tetragonal Mn4YBaP4 in P4/mmm was studied in r²SCAN, where its shear modulus equals 42 GPa and its Young's modulus equals 103 GPa.

Within r²SCAN, trigonal Pt2Rh7 in P-31m is found to have a shear modulus of 146 GPa and a Young's modulus of 372 GPa.

Within r2SCAN+rVV10, tetragonal BeNaAsO4 in I-4 is found to have a shear modulus of 41 GPa and a Young's modulus of 102 GPa.

rock-salt BaSe in Fm-3m was studied in r2SCAN+rVV10, where its shear modulus equals 24 GPa and its Young's modulus equals 59 GPa.